First-principles data

Crystal & Symmetry & System & Method & Remark & κL reduction at 300 K [%] & Defect contribution to the thermal resistivity at 300 K [m K/kW] \\
\hline
4H-carborundum & No. 186 & C-site N, 4H structure, h site of the C sublattice, defect charge +1, 1 × 10^20 defects per cm³, scattering by free carriers omitted, mean over directions & PBEsol (partly with r2SCAN force constants) + T-matrix and Boltzmann transport & the same calculation in r2SCAN missed its lab check on dopants that give free carriers; the defect's scattering is probably a little low & 3.3 & 0.079 \\